First-principles data

When the reaction O-H* + [Cu(iPr-amd)]2 → O-Cu2(iPr-amd)* + HiPr-amd (first ligand exchange; iPr-amd = N,N'-diisopropylacetamidinato) on α-cristobalite SiO2(101) with 4.9 single silanols per nm² (1.63 nm² cell) is calculated with r2SCAN+rVV10 (remark: not checked against measurements), the reactant E_ad (negative for exothermic adsorption) is -1.68 eV, the final-state energy with the by-product desorbed, referenced to the isolated reactants is 0.07 eV, the energy of reaction ΔE_r at the most favourable site studied (reactants and products both separated) is -0.03 eV, the net energy change for adsorption plus surface reaction, starting from separated reactants and excluding product desorption is -1.26 eV and the desorption energy E_des of the gaseous product is 1.32 eV.